Within r2SCAN with semicore states, an In atom (bonded to 5 O at 2.06 to 2.25 Å) in low-density a-InGaZnO4 model with ρ = 5.24 g·cm⁻³ (undefected host, quenched structure no. 5) (remark: such values missed their lab check, which had only other elements; a learned potential made the glass) is found to have a quadrupole coupling C_Q of ¹¹⁵In of -169 MHz.